Calculated properties

At the r2SCAN level, BaAgBe₂Cl₈ [R3̄] shows a total magnetic moment per atom of 0.08 μB/atom.
At the r2SCAN+rVV10 level, PdTcBr₆ [C2/m] shows a total magnetic moment per atom of 0.00 μB/atom.
At the r2SCAN level, Zr6CrTe2 [P-62m] shows a total magnetic moment per atom of 0.00 μB/atom.
According to r2SCAN, CrRu₂ [Cm] has a total magnetic moment per atom of 0.00 μB/atom.
At the r2SCAN+rVV10 level, K₂TlNpBr₆ [P2₁/c] shows a total magnetic moment per atom of 0.40 μB/atom.
According to r2SCAN+U, RbFeO2 [Pbca] has a total magnetic moment per atom of 0.00 μB/atom.
At the r2SCAN+rVV10 level, K₃Pb₂NpTe₆ [C2/m] shows a total magnetic moment per atom of 0.00 μB/atom.
According to r2SCAN+U, Li4CrSiO6 [C2] has a total magnetic moment per atom of 0.17 μB/atom.
At the r2SCAN level, Ce2PdGa10 [I4/mmm] shows a total magnetic moment per atom of 0.00 μB/atom.
At the r2SCAN level, Sc3CrB7 [Cmcm] shows a total magnetic moment per atom of 0.00 μB/atom.
At the r2SCAN level, Ti₄ZnAlO₂ [P6̄m2] shows a total magnetic moment per atom of 0.22 μB/atom.
At the r2SCAN level, ZrNiRhIn [F4̄3m] shows a total magnetic moment per atom of 0.00 μB/atom.